Computed values

| Compound | System | Functional | Remark | Result |
|---|---|---|---|---|
| Ga DB backed by three N atoms near the Al0.25Ga0.75N(0001)/Al2O3 interface | 0.9 Å into the Al0.25Ga0.75N from interface 1, the Ga face, (0001), of Al0.25Ga0.75N against Al2O3, total charge 0, reaction: Ga• + HF → Ga-F + H | HSE06 | one path at one site in one model; the released atom ends up bonded, not free; the reactants have a lower arrangement; not checked against measurements | forward activation energy 0.87 eV; energy change of the reaction (products minus reactants) 0.28 eV |
| an S vacancy near the interface of amorphous SiO2 on monolayer MoS2 | 1.5 Å into the monolayer MoS2 from interface 1, total charge 0, reaction: the S vacancy + H2 → 2 H on its cations | r²SCAN+rVV10 | one path at one site in one model; a lower spin state wasn't relaxed; not checked against measurements | forward activation energy 0.77 eV; backward barrier 0.94 eV |